First-principles data

formula & symmetry & system & method & result \\
\hline
Ga4HfO8 & C2/m & - & MACE-MPA-0 (machine-learned potential) & volume 12 Å³/atom \\
CoPt2Si6 & P-3m1 & - & DFT-PBE & density 7.539 g/cm³; mean distance to the nearest neighbour 2.382 Å; lattice constant a 3.959 Å; lattice constant c 10.02 Å; mean distance from the Pt site to its 8 nearest neighbours 2.501 Å \\
lutetium niobate & No. 13 & - & DFT-r2SCAN & shear modulus (Hill average) 69.08 GPa; Young's modulus (Hill average) 182.1 GPa; Poisson's ratio (Hill average) 0.318; longitudinal speed of sound in a polycrystal 5.760 km/s; transverse speed of sound in a polycrystal 2.976 km/s \\
AgTaS$_3$ & No. 161 & - & DFT-PBE & hole mass (harmonic mean over directions) 0.893 m_e; shear modulus (Hill average) 18.23 GPa; Young's modulus (Hill average) 50.21 GPa; elastic constant C11 109.9 GPa; elastic constant C12 65.52 GPa \\
cubic barium titanate & No. 221 & +1.2% equibiaxial strain in (001) & DFT-PBEsol & energy relative to the unstrained cell 3.541 meV/atom; mean in-plane stress, positive in tension 3.969 GPa \\
scandium aluminate perovskite & - & - & DFT-PBEsol & formation energy -3.4 eV/atom \\
IrCu & Pm-3m & - & PET-OMAD-S (machine-learned potential) & shear modulus (Hill average) 58.15 GPa; Young's modulus (Hill average) 161.8 GPa; energy relative to the P-1 structure -139.3 meV/atom; Poisson's ratio (Hill average) 0.391 \\
Mg$_6$SnS$_4$Te$_3$ & No. 71 & +0.5% equibiaxial strain in (001) & PET-OMAD-S+D3(BJ) (machine-learned potential) & volume 21 Å³/atom \\